DFT results

A neutral vacant selenium site in ordered Cd0.5Zn0.5S0.75Se0.25 [P2] (32-atom cell, from the pure elements) was studied in r2SCAN meta-GGA, where its E_form equals 3.1 eV.

Within r2SCAN meta-GGA, a neutral vacant phosphorus site (site 1 of 2) in Ga3In3P2Sb4 [Cm] (36-atom cell, from the pure elements) is found to have an E_form of 1.7 eV.

A neutral vacant aluminum site (site 1 of 3) in Al3As6Ga4Sb [Cm] (56-atom cell, from the pure elements) was studied in DFT (PBEsol) (remark: doubtful), where its E_form equals 2.6 eV.

Within DFT (PBEsol), a neutral vacant copper site (site 1 of 2) in AsCu3Se4 [Pmn2_1] (32-atom cell, from the pure elements) is found to have an E_form of 0.4 eV.

A neutral lithium interstitial in Cr2O8RbSc [C2/m] (36-atom cell, from the pure elements) was studied in r2SCAN meta-GGA (remark: doubtful), where its E_form equals -2.2 eV.

A neutral aluminum-on-copper antisite (next to 6 Al and 4 Cu) in Al7Cu5Zr [C2] (26-atom cell, from the pure elements) was studied in r²SCAN+D3(BJ) (remark: doubtful: it includes the strain energy of another functional's geometry), where its E_form equals 0.5 eV.

Within HSE06 hybrid DFT, a neutral tin-on-rhodium antisite (9-fold site) in HfRhSn [P-62c] (36-atom cell, from the pure elements) (remark: doubtful: it includes the strain energy of another functional's geometry) is found to have an E_form of 5.0 eV.

Within DFT-LDA, a neutral Ga vacancy (site 2 of 2) in Sc9Ga3O2 [P-3m1] (28-atom cell, from the pure elements) (remark: doubtful: it includes the strain energy of another functional's geometry) is found to have an E_form of 3.5 eV.

Within mBEEF, a neutral vacant tellurium site (next to 4 Mg) in Mg3S4Te2Zn3 [P3m1] (36-atom cell, from the pure elements) (remark: doubtful: it includes the strain energy of another functional's geometry) is found to have an E_form of 2.5 eV.

Within optB88-vdW, a neutral vacant tin site in PtSSe3Sn [P3m1] (24-atom cell, from the pure elements) (remark: doubtful: it includes the strain energy of another functional's geometry) is found to have an E_form of 3.3 eV.

Within optPBE-vdW, a neutral vacant boron site (site 1 of 3) in B12BaY [P4/mmm] (28-atom cell, from the pure elements) is found to have an E_form of 4.0 eV.

A neutral vacant phosphorus site (site 3 of 3) in Al5As3GaP3 [Pmm2] (24-atom cell, from the pure elements) was studied in SCAN (remark: doubtful: it includes the strain energy of another functional's geometry), where its E_form equals 3.9 eV.

Within vdW-DF-cx, a neutral vacant lead site (site 4 of 4) in Pb4SeSnTe4 [I4mm] (30-atom cell, from the pure elements) (remark: doubtful: it includes the strain energy of another functional's geometry) is found to have an E_form of 2.3 eV.

Within PET-OMat-S (machine-learned potential), a neutral gallium-on-arsenic antisite (site 1 of 2) in As2Ga3Sb [R3] (24-atom cell, from the pure elements) is found to have an E_form of 1.5 eV.

Within r²SCAN+D3(BJ), a neutral gallium-on-copper antisite in Cu4Ga8Y [C2/m] (26-atom cell, from the pure elements) is found to have an E_form of 1.2 eV.

A neutral vacant selenium site (next to 1 Al and 1 Ga) in ordered In0.5Ga0.375Al0.125Se [P-42m] (32-atom cell, from the pure elements) was studied in r2SCAN meta-GGA, where its E_form equals 2.6 eV.

Within AM05, a neutral native cesium interstitial in Br6CoCs2Sc [P-3m1] (30-atom cell, from the pure elements) (remark: doubtful: it includes the strain energy of another functional's geometry) is found to have an E_form of 0.3 eV.

Within HSE06 hybrid DFT, a neutral vacant vanadium site in Co3VZr2 [R-3m] (24-atom cell, from the pure elements) (remark: doubtful: it includes the strain energy of another functional's geometry) is found to have an E_form of 2.5 eV.

A neutral vacant oxygen site (site 4 of 4) in LuNb2O8Y [P2] (24-atom cell, from the pure elements) was studied in SevenNet-l3i5+D3(BJ) (machine-learned potential), where its E_form equals 6.1 eV.

A neutral vacant platinum site (12-fold site) in Pt4Si [P4/nmm] (40-atom cell, Si-rich) was studied in r²SCAN+rVV10, where its E_form equals 0.7 eV.

A neutral vacant rubidium site (10-fold site) in As3Rb2 [Fmmm] (30-atom cell, As-rich) was studied in DFT (PBEsol), where its E_form equals 1.1 eV.

Within HSE06 hybrid DFT, a neutral O vacancy (next to 2 Mg) in MgAc2O4 [I4/mmm] (35-atom cell, from the pure elements) (remark: doubtful: it includes the strain energy of another functional's geometry) is found to have an E_form of 6.4 eV.

Within SevenNet-0 (machine-learned potential), a neutral O interstitial in CsLiZrF6 [P312] (27-atom cell, from the pure elements) is found to have an E_form of 2.3 eV.

Within r²SCAN+SOC, a neutral vacant germanium site (next to 5 Ge, 1 Hf, 1 Ti and 3 W) in Ge6HfTiW [P2] (36-atom cell, from the pure elements) (remark: doubtful: it includes the strain energy of another functional's geometry) is found to have an E_form of 1.2 eV.